BaZrO₃ (Pm3̄m), cubic perovskite, uniaxial tension along [111], lateral stresses relaxed by r²SCAN (remark: past the first instability in r2SCAN) → transverse strain perpendicular to the loading direction and to [11̄0] at 22.5% tensile strain -4.7 %, transverse strain perpendicular to the loading direction and to [11̄0] at 25% tensile strain -5.1 %, transverse strain perpendicular to the loading direction and to [11̄0] at 27.5% tensile strain -5.4 %, transverse strain perpendicular to the loading direction and to [11̄0] at 30% tensile strain -5.7 %, transverse strain perpendicular to the loading direction and to [11̄0] at 32.5% tensile strain -5.9 %, transverse strain perpendicular to the loading direction and to [11̄0] at 35% tensile strain -6.2 %